formula & symmetry & functional & heat of formation [eV per atom] \\
\hline
Hg2AuAlTe4 & I-42m & r²SCAN+rVV10 & -0.23 \\
Ba3BiAu3F3 & R-3m & optB86b-vdW & -2.00 \\
HfGeSi & Cmcm & DFT (r2SCAN) & -0.51 \\
cubic HfRu3C & Pm-3m & DFT (r2SCAN) & -0.40 \\
Be3Si2 & P-3 & DFT (r2SCAN) & 0.11 \\
CaHfS3 & Pnma & r²SCAN+rVV10 & -2.06 \\
rhombohedral chromium monotelluride & R-3m & DFT (r2SCAN) & -0.37 \\
Cu(SCN)2 & P-1 & r²SCAN+rVV10 & 0.23 \\
tetragonal BePt4S5 & P4_2/m & DFT (r2SCAN) & -0.55 \\
trigonal In2SnTe3 & P3m1 & r²SCAN+rVV10 & -0.36 \\
MgSc4Ti11N17 & P1 & DFT (r2SCAN) & -1.90 \\
Rb2ZnBr4 & P21/m & r²SCAN+rVV10 & -1.63 \\